DFT results

Q: What does PBEsol on r2SCAN geometries give for V on Pd's site in amorphous Pd80Si20 (mean over sites) (remark: not checked against measurements; a learned potential made the glass; only 2 sites gave a value; sites were chosen for an easy hop of the host's atom)?
A: The vacancy-mediated migration barrier into an adjacent Pd vacancy is 0.34 eV.